Simulation summary

When GaSb (F-43m) is measured, the bulk modulus is 58 GPa (zincblende, low-temperature limit). At the AFQMC level, zinc blende gallium antimonide [F-43m] shows a compression modulus of 75 GPa.

In the lab, unstrained ZnCu2SiTe4 (tetragonal, I-42m) shows a band gap of 1.47 eV. At the LDA level, stannite ZnCu2SiTe4 [I-42m] (-1.5% uniaxial strain along [110]) (remark: doubtful: the gap is so narrow that the bands may be crossed or inverted) shows a calculated energy band gap of 0.05 eV.

At the LDA level, Ru2PtAl3 [Cmmm] (at 3 GPa) shows a calculated energy band gap of 0.00 eV.

At the HSE12s level, tetragonal GaMg2 [P4/nmm] (on the lattice of Mg2Si) shows a mean density of states in a window of roughly ±0.2 eV centred on E_F of 0.350 states/eV per atom.

According to PBEsol, monoclinic GaCdCuS3 [Cm] (+3% biaxial strain in the (001) plane) has a calculated energy band gap of 0.17 eV.

At the r²SCAN level, Na2AcYS4 [P2/m] (at 3 GPa) (remark: without LO-TO splitting) shows a top zone-centre optical mode of 290 cm-1.

At the PET-OMat-S (machine-learned potential) level, rhombohedral CuCo3NbTa [R3m] (-1.5% biaxial strain in the (0001) plane) shows an energy relative to the unstrained structure of 6.930 meV/atom and an average of the two in-plane principal stresses (tension taken as positive) of -5.850 GPa.

At the MACE-MPA-0 (machine-learned potential) level, tetragonal AgCuNi6Co4 [I4/mmm] shows a compression modulus of 189 GPa.

At the r2SCAN+SOC level, rhombohedral Ag3Cu2Sr [R3m] (remark: doubtful: the cell and its end members may not have kept one structure) shows a mixing energy relative to SrAg5 and SrCu5 in the F-43m structure of 90.83 meV/atom.

At the PBEsol level, rhombohedral NiV3Nb2 [R-3m] (remark: without LO-TO splitting) shows a top zone-centre optical mode of 360 cm-1.

At the r²SCAN level, rhombohedral ordered Sc0.5In0.5N [R-3m] (at 15 GPa) shows a ΔV/V_0 of -6.335 %.

Experiment gives unstrained SiC (4H, P63mc) a refractive index of 2.64 (at 600 nm). At the HSE06+BSE level, 4H-silicon carbide (-1.5% biaxial strain in the (11-20) plane) shows an index of refraction at 589 nm (excitons included) of 2.683.

At the HISS level, trigonal AlIn2Sc3N6 [P-3m1] shows a calculated energy band gap of 3.32 eV.

According to PET-MAD-S 1.6 (machine-learned potential), orthorhombic Zn5Ti [Cmmm] (remark: without LO-TO splitting) has a top zone-centre optical mode of 271 cm-1.

At the PBEsol level, hexagonal AuSe2 [P6_3/mmc] shows a mean atomic volume of 23.8 Å3/atom.

According to r²SCAN, D019 GaFe3 (+0.8% uniaxial strain along [0001]) has a lowest zone-center optical phonon frequency (negative if imaginary) of 73.55 cm-1.

According to PBEsol, rhombohedral MoCr3Nb2 [R-3m] (-0.5% biaxial strain in the (0001) plane) has a mean atomic volume of 14.3 Å3/atom.

According to r2SCAN+D4, monoclinic ordered Mg0.5Zn0.5Te0.25S0.75 [Cm] (remark: doubtful) has a hole effective mass (harmonic mean over directions) of 0.477 mₑ.

At the SCAN level, triclinic ordered Cr4Al0.5In0.5 [P-1] (remark: not the ground state; doubtful) shows a calculated energy band gap of 0.00 eV.

According to CAM-B3LYP, SnO2 [Pbca] (+1.5% biaxial strain in the (001) plane) (remark: doubtful: this method may have relaxed the cell to another structure than the given one) has a lowest zone-center optical phonon frequency (negative if imaginary) of 65.35 cm-1.

At the r²SCAN level, CaAuP [P63/mmc] shows an elastic constant C44 of 30.82 GPa, a Poisson's ratio ν_H in the Hill approximation of 0.284, a polycrystalline longitudinal sound velocity of 4.265 km s⁻¹, a S-wave velocity of the polycrystalline material of 2.342 km s⁻¹ and a Debye temperature (elastic) of 282.5 K.

According to TM, hexagonal ZnAuTi [P6_3/mmc] has a mean density of states in a window of roughly ±0.2 eV centred on E_F of 0.582 states/eV per atom.

When unstrained MoN (hexagonal, ordered, P63mc) is measured, the band gap is 0 eV (a metal, no gap). According to HSE06, rhombohedral MoN (molybdenum mononitride) [R3m] (on the lattice of TiN) has a calculated energy band gap of 0.00 eV.

At the PBEsol level, tetragonal PtRuSc2 [P4/mmm] shows a mean atomic volume of 16.5 Å3/atom.